Calculated properties

* α-quartz silicon(IV) oxide (P3221, No. 154), C_Si–K_i pair, charge 0, C1 symmetry, local vibrational mode: the highest of 3, mainly a stretch of O-C: RPBE at r2SCAN's lattice (remark: its lab check passed, but had no case like this) harmonic frequency 1320 cm^-1
* elemental silicon, Pt_Si–O_i pair, charge +1, Cs symmetry, local vibrational mode: the 2nd highest of 2, mostly of atoms other than the defect's O: PBEsol at r2SCAN's lattice harmonic vibrational frequency (64-site supercell, single k-point) 581 cm^-1